First-principles data

We ran PBEsol on an isolated Pt adatom on W(211) and found that its distance to the nearest W atom (at the easiest hop's saddle) is 2.59 Å, its height above the clean surface's outermost atom (at the easiest hop's saddle) is 1.32 Å, its Bader charge (at the easiest hop's saddle) is -0.78 e and its magnitude of its Hirshfeld spin moment (at the easiest hop's saddle) is 0.00 μB.